Calculated properties

We ran DD-PBE0 on oxygen interstitial defect in a-In-Zn-O, In/Zn = 1/2 (remark: a learned potential made the glass; not checked against measurements, and a related check on crystals missed) and found that its standard deviation over sites of the transition level above valence band (0/-2) is 0.19 eV.